The Se(As) defect in In3NAsSb in P3m1, No. 156 (1 out of 4) was studied in r²SCAN (remark: doubtful: it includes the strain energy of another functional's geometry), where its energy of substitution equals -0.36 eV.
the hexagonal InGaO3(10-10) surface in P6_3/mmc, No. 194 (film thickness 5.8 Å) was studied in SevenNet-l3i5 (machine-learned potential), where its γ_surf equals 0.75 J m-2.
Within GGA-PBE, the S(N) defect (site 1 of 4) in Mg2GeSiN4 in Pc, No. 7 (1 out of 16) (remark: doubtful: it includes the strain energy of another functional's geometry) is found to have an energy of substitution of 2.87 eV.
The C(N) defect (next to 4 Hf and 2 Ti) in Hf2Ti2VN5 in I4mm, No. 107 (20% C doping) was studied in LAK (remark: doubtful), where its total spin moment per cell equals 0.000 μ_B and its maximum local spin moment equals 0.000 μ_B.